## rutile VO2, same cell size and shape as CrO2
HSE12 results
magnetic moment: 0.33 μB per atom